Simulation summary

compound, symmetry, functional, remark, magnetic moment per atom [Bohr magnetons per atom]
SrZr2O5, Cmcm, r2SCAN meta-GGA, -, 0.00
Cd3MnFe4Ga4S16, P1, HSE06 hybrid DFT, the magnetic order is undecided, 0.18
BiCuInSe4, R-3m, r2SCAN+rVV10, -, 0.00
CuMgAuO2, Amm2, r2SCAN meta-GGA, -, 0.02
ZnNiSb2O5, P21/c, r2SCAN+U+rVV10, -, 0.00
Sr2NiFeN2, P42/mnm, r2SCAN meta-GGA, -, 0.00
Ni2CoS6, P-3, r2SCAN meta-GGA, -, 0.00
ZrTiWMn3, P63mc, r2SCAN meta-GGA, -, 0.00
WBO4, I41/amd, r2SCAN meta-GGA, -, 0.00
Ag2ZnIn, P4/mmm, r2SCAN+rVV10, -, 0.00
Fe9Sn, Cmmm, r2SCAN meta-GGA, -, 2.36
Co3Cu4, I4/mmm, r2SCAN meta-GGA, the magnetic order is undecided, 0.00
GaV2O4, I-4m2, HSE06 hybrid DFT, -, 0.00
MgIn3, Cmce, r2SCAN meta-GGA, -, 0.00
TiAu6, P21/m, r2SCAN meta-GGA, -, 0.00
Sr2ZrSe4, Pnma, r2SCAN meta-GGA, -, 0.00
AgNOF4, P21/c, r2SCAN meta-GGA, -, 0.00
ZnGa2O2, P21/c, r2SCAN meta-GGA, -, 0.00
PrZn3MnN4, P2/m, r2SCAN meta-GGA, 4f moments left out, 0.00
Sr2YMnO5, Pmma, r2SCAN+U, -, 0.00
YMnInO5, Cm, r2SCAN+U, the magnetic order is undecided, 0.38
Mn2Zn3Sb4, Cmce, r2SCAN+rVV10, -, 0.00
NiP2Se7, C2, r2SCAN+rVV10, -, 0.00
Nb8C, P-3m1, r2SCAN meta-GGA, -, 0.00
W3N5, Pbca, r2SCAN meta-GGA, -, 0.00
CuCo3O4, I4/mmm, r2SCAN+U, -, 0.00
Ti2In2N, R-3m, r2SCAN meta-GGA, -, 0.00
BaMg2Sb2, P-3m1, SCAN, -, 0.00
Li12Hf5Ni2Cu25, Amm2, r2SCAN meta-GGA, -, 0.00
GaSnTaO6, P2/c, r2SCAN+rVV10, -, 0.00
Co4Pt4Ga, I4/mmm, r2SCAN meta-GGA, -, 0.97
Mn5AgAs2, Pmmn, r2SCAN+rVV10, -, 0.12